Simulation summary

When InSe3 [P1] is calculated with r2SCAN with independent particles and HSE06's gap, where absorption reaches 1 per μm (remark: by direct transitions alone, 0.27 eV above the indirect gap), the absorption onset (α = 1 μm⁻¹) is 1.72 eV.
We ran r2SCAN with independent particles and HSE06's gap, where absorption reaches 1 per μm on rhombohedral Sc₂O₃ [#167] (remark: by direct transitions alone, 0.15 eV above the indirect gap) and found that its absorption onset (α = 1 μm⁻¹) is 6.18 eV.
When perovskite InBiO₃ [#33] (gap: own, wavelength: 589, thickness: 500) is calculated with r2SCAN with independent particles and r2SCANh's gap, where absorption reaches 1 per μm (remark: by direct transitions alone, 0.14 eV above the indirect gap), the absorption onset (α = 1 μm⁻¹) is 4.33 eV.
When monoclinic Ti₅CaSr₂Ba₂O₁₅ [#6] is calculated with r2SCAN with independent particles and HSE06's gap, where absorption reaches 1 per μm (remark: by direct transitions alone, 0.58 eV above the indirect gap), the absorption onset (α = 1 μm⁻¹) is 4.07 eV.
We ran r2SCAN+rVV10 with independent particles and HSE06's gap, where absorption reaches 1 per μm on baddeleyite-type TaON (remark: by direct transitions alone, 0.32 eV above the indirect gap) and found that its absorption onset (α = 1 μm⁻¹) is 3.45 eV.
We ran r2SCAN+rVV10 with independent particles and HSE06's gap, where absorption reaches 1 per μm on monoclinic Al₂BeSiN₄ [#7] (remark: by direct transitions alone, 0.19 eV above the indirect gap) and found that its absorption onset (α = 1 μm⁻¹) is 6.61 eV.
We ran r2SCAN+U with independent particles and r2SCAN+U's gap, where absorption reaches 1 per μm on orthorhombic V₂CuBaO₇ [#62] (remark: by direct transitions alone, 0.39 eV above the indirect gap) and found that its absorption onset (α = 1 μm⁻¹) is 2.60 eV.
When tetragonal SnIn₂ZnP₄ [#121] is calculated with r2SCAN+rVV10 with independent particles and HSE06's gap, where absorption reaches 1 per μm, the absorption onset (α = 1 μm⁻¹) is 1.57 eV.